{"formula": "Ba3SrZnAu", "sg": "Pmm2", "xc": "DFT (r2SCAN)", "mean distance from Ba to its 4 nearest neighbours [Å]": 3.451}